Calculated properties

| formula | symmetry | system | functional | remark | ¹⁷⁷Hf isotropic hyperfine parameter a_iso [MHz] | ¹⁷⁷Hf dipolar HFC A_dip (A∥ = A_iso + 2A_dip) [MHz] |
|---|---|---|---|---|---|---|
| o-hafnium(IV) oxide | Pca21, No. 29 | nearest-neighbor Si_Hf–Al_Hf pair, charge 0, spin 1/2, about C1 symmetry, nucleus: Hf with 7 O at 2.04 to 2.25 Å, 2.25 Å from the atom with the most spin | r2SCAN on HSE06 geometries | a lower, rearranged state exists; the electron may be partly the host's own; the isotropic part lacks core polarization | -13.3 | -0.48 |